{"compound": "germanium-I", "system": "C_{Ge}–H_{i} center, at the measured lattice, charge -1, atom: Ge with 1 C at 2.05 Å and 3 Ge at 2.46 to 2.50 Å, 2.0 Å from the defect", "method": "r2SCAN", "net Bader charge on Ge in the ground state [e]": 0.36, "Bader charge difference Δq of Ge (defective minus pristine crystal) [e]": 0.36}